DFT results

Calculations on Pd replacing Si (PdSi) in 4H-silicon carbide [P6_3mc] (4H host, defect with net charge +2 on the hexagonal silicon lattice site) with HSE06 (remark: from a small supercell, whose images affect the defect strongly) yield an on-site force constant of Pd (softest direction) of 16.2 eV/Å², an on-site force constant of Pd (intermediate direction) of 16.6 eV/Å² and an on-site force constant of Pd (stiffest direction) of 16.6 eV/Å².